Simulation summary

Formula, Symmetry, System, Theory, Remark, Result
diamond cubic Si, Fd-3m, "Ga(Si)-C(i) pair, total spin moment of 0 μB in the +1 charge state and 1 μB in the 0 charge state, with a metastable structure in the +1 charge state", HISS, one charge would lose its carrier to a band, "ΔQ (+1/0) 0.83 amu^½ Å; largest atom displacement on changing charge state, +1/0 0.07 angstrom"
Ga1 In1 O4 Zn1, P2/m, "Zn(Ga), no cation disorder, net spin moment per supercell 1 μB in charge state 0 and 0 μB in charge state -1", HSE06, -, "ΔQ (0/-1) 2.64 amu^½ Å; largest atom displacement on changing charge state, 0/-1 0.13 angstrom"
α-quartz SiO2, -, "Hg(Si), total magnetic moment 1 μB for q = +1 and 0 μB for q = 0", DD-r2SCAN, it has rearranged away from the named sites; the same atoms are lower as another defect, "ΔQ (+1/0) 3.79 amu^½ Å; largest atom displacement on changing charge state, +1/0 0.24 angstrom"
baddeleyite-type HfO2, -, "Tc on Hf's site, net spin 1 μB at charge -4 and 0 μB at charge -5", r2SCAN, one charge is never the lowest (negative U); an unsure charge correction, "ΔQ (-4/-5) 2.29 amu^½ Å; largest atom displacement on changing charge state, -4/-5 0.12 angstrom"
4H-SiC, P63mc, "Au(i), total spin moment of 1 μB in the +2 charge state and 0 μB in the +1 charge state, with a metastable structure in the +1 charge state", HSE06, -, "ΔQ (+2/+1) 1.33 amu^½ Å; largest atom displacement on changing charge state, +2/+1 0.10 angstrom"
β-Si3N4, P63/m, "Ag(i), total magnetic moment 1 μB for q = 0 and 0 μB for q = -1", HSE06, -, "ΔQ (0/-1) 1.96 amu^½ Å; largest atom displacement on changing charge state, 0/-1 0.24 angstrom"
beta-Ga2O3, C2/m, "W on Ga's site, on the Ga site with 6 O neighbours at a mean 2.00 Å, net spin 2 μB at charge +1 and 3 μB at charge 0", DD-r2SCAN, -, "ΔQ (+1/0) 1.50 amu^½ Å; largest atom displacement on changing charge state, +1/0 0.11 angstrom"
MgO, Fm-3m, "P on O's site, net spin 1 μB at charge 0 and 0 μB at charge -1", HSE06, -, "ΔQ (0/-1) 1.31 amu^½ Å; largest atom displacement on changing charge state, 0/-1 0.08 angstrom"
w-AlN, -, "N(Al), total spin moment of 0 μB in the 0 charge state and 1 μB in the -1 charge state, with a metastable structure in the 0 charge state", DD-r2SCAN, -, "ΔQ (0/-1) 2.07 amu^½ Å; largest atom displacement on changing charge state, 0/-1 0.30 angstrom"
wurtzite GaN, -, "Cd(Ga)-V(N) pair, total magnetic moment 1 μB for q = +1 and 0 μB for q = 0", r2SCAN, one charge is never the lowest (negative U), "ΔQ (+1/0) 3.12 amu^½ Å; largest atom displacement on changing charge state, +1/0 0.19 angstrom"
alpha-Al2O3, R-3c, "P on Al's site, net spin 1 μB at charge -3 and 0 μB at charge -4", DD-r2SCAN, one charge is never the lowest (negative U); an unsure charge correction, "ΔQ (-3/-4) 3.25 amu^½ Å; largest atom displacement on changing charge state, -3/-4 0.32 angstrom"
m-ZrO2, -, "Cr(Zr), total magnetic moment 1 μB for q = +1 and 2 μB for q = 0", HSE06, -, "ΔQ (+1/0) 2.87 amu^½ Å; largest atom displacement on changing charge state, +1/0 0.26 angstrom"